With r²SCAN+rVV10, we obtain for a shorted metal-ferroelectric-metal structure of Pca2_1 HfO₂(001) with Rh(110) as top and bottom electrodes (8 cation planes thick, fcc Rh strained to fit the film, abrupt single-domain model, polarization counted from cubic fluorite, polarized from bottom to top, with one O moved from the film's outermost layer into the electrode at the top interface, one per 79 Å², neutral cell) (remark: this method missed its lab check; includes a slide or shear of the stack) an energy to transfer that O atom into the electrode of 4.02 eV.
Calculations on a shorted capacitor of polar (Pca21) ZrO2 (001) between Mo(110) electrodes (8 cation planes thick, bcc Mo strained to fit the film, abrupt single-domain model, polarization counted from cubic fluorite, polarized from bottom to top, with one O moved from the film's outermost layer into the electrode at the bottom interface, one per 80 Å², neutral cell) with RPBE on r²SCAN+rVV10 geometries (remark: the same calculation in r2SCAN+rVV10 missed its lab check) yield an energy to transfer that O atom into the electrode of 2.92 eV.
Calculations on a shorted capacitor of polar (Pca21) ZrO2 (001) between RhAl(110) electrodes (8 cation planes thick, CsCl-type RhAl strained to fit the film, abrupt single-domain model, polarization counted from cubic fluorite, polarized from bottom to top, with one O moved from the film's outermost layer into the electrode at the top interface, one per 80 Å², neutral cell) with PBEsol on r²SCAN+rVV10 geometries (remark: the same calculation in r2SCAN+rVV10 missed its lab check; an electrode reconstructed; the defect may be spread over several sites; includes a slide or shear of the stack) yield an energy to transfer that O atom into the electrode of 2.56 eV.